- orthorhombic VSCl (Pmmn, No. 59): HSE06+D3 volume 19.6 Å³/atom